First-principles data

At the r2SCAN level, a neutral Pt vacancy (next to 4 Au and 8 Pt) in Pt3Au [Pmmm] (32-atom cell) shows a DOS near E_F (about ±0.4 eV) of 1.183 states/eV per atom.
At the r2SCAN level, Gd substituting for Y in Y2Fe3Si [P63/mmc] (1 in 12) shows a DOS near E_F (about ±0.4 eV) of 0.836 states/eV per atom, a spin polarisation near the Fermi level of -62.62 %, a net μ_spin per cell of 42.65 Bohr magnetons and a largest on-site spin moment of 6.686 Bohr magnetons.
At the LDA level, silver at the magnesium position (Ag(Mg)) in cubic Mg4Bi3 [I-43d, cubic] (6.25% Ag-doped) shows a DOS near E_F (about ±0.4 eV) of 0.320 states/eV per atom.
At the PBEsol level, CeScSb [I4/mmm] shows a DOS near E_F (about ±0.4 eV) of 3.547 states/eV per atom, a spin polarisation near the Fermi level of 54.37 % and a largest on-site spin moment of 0.918 Bohr magnetons.
At the rev-vdW-DF2 level, sodium at the niobium position (Na(Nb)) (5-fold site) in tetragonal Ba2Nb5O9 [P4/mmm, tetragonal] (1 in every 10 substituted) shows a DOS near E_F (about ±0.4 eV) of 0.162 states/eV per atom.
At the r2SCAN level, a neutral Si vacancy in Y2Cr2CSi2 [C2/m] (28-atom cell) shows a DOS near E_F (about ±0.4 eV) of 0.566 states/eV per atom.
According to HSE06, orthorhombic V6MoAl [Amm2, orthorhombic] has a DOS near E_F (about ±0.4 eV) of 0.751 states/eV per atom.
According to LDA, palladium at the ruthenium position (Pd(Ru)) in cubic Ba2RuIrGa6 [Fm-3m, cubic] (1 in every 4 substituted) has a DOS near E_F (about ±0.4 eV) of 0.434 states/eV per atom.
At the r2SCAN+SOC level, Ba substituting for Sr in SrMgInAl2 [Imm2] (1 in 9) shows a DOS near E_F (about ±0.4 eV) of 0.273 states/eV per atom.
At the PBEsol level, sodium at the calcium position (Na(Ca)) in orthorhombic CaScNi2Al4 [Amm2, orthorhombic] (1 in every 4 substituted) shows a DOS near E_F (about ±0.4 eV) of 0.491 states/eV per atom.
According to r2SCAN, CaIrO3 [Cmcm] has a DOS near E_F (about ±0.4 eV) of 0.508 states/eV per atom.
At the HISS level, trigonal Hf5TaC4N2 [P-3m1, trigonal] shows a DOS near E_F (about ±0.4 eV) of 0.147 states/eV per atom.
At the r2SCAN+SOC level, HfTa7C8 [P2/m] shows a DOS near E_F (about ±0.4 eV) of 0.288 states/eV per atom.
At the MVS level, a neutral aluminum-on-copper antisite defect (Al(Cu)) (site 2 of 2) in triclinic Ru2Cu3Al10 [P-1, triclinic] (periodic cell with 30 atoms) shows a DOS near E_F (about ±0.4 eV) of 0.354 states/eV per atom.
According to LDA, Sr2Zn2In3Ga3 [C2] has a DOS near E_F (about ±0.4 eV) of 0.336 states/eV per atom.
According to r2SCAN, Pd8Cu2In [C2/m] has a DOS near E_F (about ±0.4 eV) of 0.865 states/eV per atom.
According to LDA, a neutral sulfur vacancy (Vac(S)) (next to 2 In, 1 Mg and 1 V) in rhombohedral Mg2VIn3S8 [R-3m, rhombohedral] (periodic cell with 28 atoms) has a DOS near E_F (about ±0.4 eV) of 0.251 states/eV per atom, a spin polarisation near the Fermi level of 81.49 %, a net μ_spin per cell of 5.597 Bohr magnetons and a largest on-site spin moment of 2.784 Bohr magnetons.
According to r2SCAN+SOC, rhombohedral Pd3AuBi6Sb2 [R-3, rhombohedral] has a DOS near E_F (about ±0.4 eV) of 0.407 states/eV per atom.
At the PBEsol level, zinc at the nickel position (Zn(Ni)) (next to 4 B, 4 Fe and 7 Ni) in monoclinic FeNi3B2 [C2, monoclinic] (16.7% Zn-doped) shows a DOS near E_F (about ±0.4 eV) of 0.636 states/eV per atom, a spin polarisation near the Fermi level of -25.88 %, a net μ_spin per cell of 3.569 Bohr magnetons and a largest on-site spin moment of 1.773 Bohr magnetons.
According to HSE06, tetragonal vanadium digermanide [I4/mmm, tetragonal] has a DOS near E_F (about ±0.4 eV) of 0.343 states/eV per atom.
At the optB88-vdW level, a neutral aluminum-on-copper antisite defect (Al(Cu)) in orthorhombic IrCuAl2 [Cmme, orthorhombic] (periodic cell with 32 atoms) shows a DOS near E_F (about ±0.4 eV) of 0.231 states/eV per atom.
At the r2SCAN+SOC level, a neutral zirconium self-interstitial (Zr(i)) in tetragonal Zr4Ag [I4/mmm, tetragonal] (periodic cell with 25 atoms) shows a DOS near E_F (about ±0.4 eV) of 0.997 states/eV per atom.
According to PBEsol, potassium at the barium position (K(Ba)) in tetragonal Ba2ZnAl7 [P-4m2, tetragonal] (1 in every 8 substituted) has a DOS near E_F (about ±0.4 eV) of 0.314 states/eV per atom.
According to r2SCAN, cubic ScV3Ir12 [Im-3m, cubic] has a DOS near E_F (about ±0.4 eV) of 0.612 states/eV per atom and an excess enthalpy over a mechanical mixture of Pm-3m VIr3 and Pm-3m ScIr3 of -17.19 meV/atom.
According to r2SCAN, a neutral magnesium vacancy (V(Mg)) in tetragonal BaMg2Au2 [I4/mmm, tetragonal] (periodic cell with 25 atoms) has a DOS near E_F (about ±0.4 eV) of 0.468 states/eV per atom.
According to LAK, a neutral carbon interstitial (C(i)) in cubic YZr3N4 [Pm-3m, cubic] (periodic cell with 32 atoms) has a DOS near E_F (about ±0.4 eV) of 0.243 states/eV per atom.
According to r2SCAN, Sc3AuAl2 [P4/mmm] has a DOS near E_F (about ±0.4 eV) of 0.667 states/eV per atom, a G_H of 43.21 GPa, a Young's modulus E in the Hill approximation of 111.9 GPa, a single-crystal elastic constant C11 of 118.2 GPa, a single-crystal elastic constant C12 of 83.45 GPa and a single-crystal elastic constant C13 of 74.20 GPa.
At the HISS level, antimony at the bismuth position (Sb(Bi)) in orthorhombic Cu3BiS4 [Pmn21, orthorhombic] (1 in every 4 substituted) shows a DOS near E_F (about ±0.4 eV) of 0.336 states/eV per atom.
At the LDA level, a neutral copper self-interstitial (Cu(i)) in tetragonal CaCu2Zn2 [I4/mmm, tetragonal] (periodic cell with 25 atoms) shows a DOS near E_F (about ±0.4 eV) of 0.432 states/eV per atom.
According to mBEEF, a neutral aluminum-on-copper antisite defect (Al(Cu)) (7-fold site) in monoclinic ScCu9Al2 [C2/m, monoclinic] (periodic cell with 36 atoms) has a DOS near E_F (about ±0.4 eV) of 0.428 states/eV per atom.
According to HSE12s, a neutral fluorine interstitial (F(i)) in trigonal Hf4TaSe10 [P-3m1, trigonal] (periodic cell with 45 atoms) has a DOS near E_F (about ±0.4 eV) of 0.182 states/eV per atom.
According to r2SCAN+rVV10, a neutral silicon vacancy (V(Si)) (12-fold site) in trigonal Ti2MoC2Si [P3m1, trigonal] (periodic cell with 48 atoms) has a DOS near E_F (about ±0.4 eV) of 0.417 states/eV per atom.